Computed values

Formula & Space group & Case & Functional & Result \\
\hline
Ca3N2 & P63/mmc & - & TASK & strong optical absorption onset E_onset at 10 μm⁻¹ 3.654 eV; optical reflectance for 589 nm light 14.34 %; real part of the complex refractive index at 589 nm 2.219; imaginary refractive index (589 nm) 0.000; real part of the complex refractive index at 193 nm 1.442; imaginary refractive index (193 nm) 0.615 \\
C5H3IN2O2 & #1 & at 4 GPa & DD-r²SCANH+SOC & strong optical absorption onset E_onset at 10 μm⁻¹ 2.979 eV; optical reflectance for 589 nm light 14.46 %; real part of the complex refractive index at 589 nm 2.227; imaginary refractive index (589 nm) 0.000; real part of the complex refractive index at 193 nm 1.932; imaginary refractive index (193 nm) 0.837 \\
gold(III) chloride & #14 & +2.25% biaxial strain in the (001) plane & r²SCAN+rVV10 & strong optical absorption onset E_onset at 10 μm⁻¹ 1.883 eV; optical reflectance for 589 nm light 28.05 %; real part of the complex refractive index at 589 nm 2.835; imaginary refractive index (589 nm) 1.027; real part of the complex refractive index at 193 nm 1.720; imaginary refractive index (193 nm) 0.485 \\
K2Au2ZrTe4 (potassium gold zirconium telluride) & #21 & - & DFT (LDA) & strong optical absorption onset E_onset at 10 μm⁻¹ 1.448 eV; optical reflectance for 589 nm light 37.62 %; real part of the complex refractive index at 589 nm 3.155; imaginary refractive index (589 nm) 1.722; real part of the complex refractive index at 193 nm 1.495; imaginary refractive index (193 nm) 1.839 \\
AgGaSO & #7 & P1 order with 50% unlike pairs & B1WC & strong optical absorption onset E_onset at 10 μm⁻¹ 3.115 eV; optical reflectance for 589 nm light 19.46 %; real part of the complex refractive index at 589 nm 2.570; real part of the complex refractive index at 193 nm 2.330; imaginary refractive index (193 nm) 1.244 \\
Sc4P2SbAsO16 & #71 & +2.4% uniaxial strain along [010] & CAM-B3LYP & strong optical absorption onset E_onset at 10 μm⁻¹ 8.840 eV; optical reflectance for 589 nm light 7.894 %; real part of the complex refractive index at 589 nm 1.782; imaginary refractive index (589 nm) 0.000; real part of the complex refractive index at 193 nm 1.958; imaginary refractive index (193 nm) 0.003 \\
Cs2KRhCl6 (cesium potassium rhodium chloride) & #225 & on the lattice of Cs2AgRhCl6 & hybrid DFT (HSE06) & strong optical absorption onset E_onset at 10 μm⁻¹ 5.177 eV; optical reflectance for 589 nm light 9.017 %; real part of the complex refractive index at 589 nm 1.858; imaginary refractive index (589 nm) 0.000; real part of the complex refractive index at 193 nm 2.043; imaginary refractive index (193 nm) 0.007 \\
PbCu3InS4 & Ama2 & on the lattice of BaCu3InS4 & DFT (r2SCAN) & strong optical absorption onset E_onset at 10 μm⁻¹ 1.749 eV; optical reflectance for 589 nm light 35.41 %; real part of the complex refractive index at 589 nm 3.584; imaginary refractive index (589 nm) 1.087; real part of the complex refractive index at 193 nm 1.882; imaginary refractive index (193 nm) 1.990 \\
InAl5SbAs5 & #156 & at 1 GPa & hybrid DFT (HSE06) & strong optical absorption onset E_onset at 10 μm⁻¹ 3.237 eV; optical reflectance for 589 nm light 27.16 %; real part of the complex refractive index at 589 nm 3.176; imaginary refractive index (589 nm) 0.029; real part of the complex refractive index at 193 nm 1.697; imaginary refractive index (193 nm) 2.819 \\
In3Ga4AlAs8 (indium gallium aluminum arsenide) & #6 & - & hybrid DFT (HSE06) & strong optical absorption onset E_onset at 10 μm⁻¹ 2.512 eV; optical reflectance for 589 nm light 32.40 %; real part of the complex refractive index at 589 nm 3.623; imaginary refractive index (589 nm) 0.256; real part of the complex refractive index at 193 nm 1.585; imaginary refractive index (193 nm) 2.851 \\
Ba3V2O8 & R-3m & +1% uniaxial strain along [1-100], other dimensions held & hybrid DFT (HSE06) & strong optical absorption onset E_onset at 10 μm⁻¹ 5.507 eV; optical reflectance for 589 nm light 10.90 %; real part of the complex refractive index at 589 nm 1.986; imaginary refractive index (589 nm) 0.000; real part of the complex refractive index at 193 nm 2.113; imaginary refractive index (193 nm) 0.487 \\
orthorhombic perovskite yttrium scandate & - & - & DFT (r2SCAN) & strong optical absorption onset E_onset at 10 μm⁻¹ 5.442 eV; optical reflectance for 589 nm light 12.90 %; real part of the complex refractive index at 589 nm 2.121; imaginary refractive index (589 nm) 0.000; real part of the complex refractive index at 193 nm 2.855 \\